{"formula": "YbHgSn", "sg": "P63mc", "case": "+2% biaxial strain in the (0001) plane, other dimensions held", "xc": "GGA-PBEsol", "lowest optical phonon at the zone centre (negative if imaginary) [cm⁻¹]": 48.43}
{"formula": "Pt7Cu", "sg": "Fm-3m", "xc": "DFT-LDA", "remark": "doubtful", "density of states within about 0.2 eV of the Fermi level [states/eV per atom]": 1.300}
{"formula": "FeMo5Ge2", "sg": "P-4m2", "xc": "GGA-PBEsol", "Poisson's ratio (Hill average)": 0.306, "longitudinal speed of sound in a polycrystal [km/s]": 6.188, "transverse speed of sound in a polycrystal [km/s]": 3.273, "elastic Debye temperature [K]": 448.7}
{"formula": "In2O3", "sg": "C2/m", "measured": "In2O3 (Ia-3): electronic permittivity 3.95, refractive index 1.95 (at 1250 nm)", "xc": "GGA-PBEsol", "remark": "doubtful", "mean electronic relative permittivity": 5.258, "long-wavelength refractive index (mean over directions)": 2.293}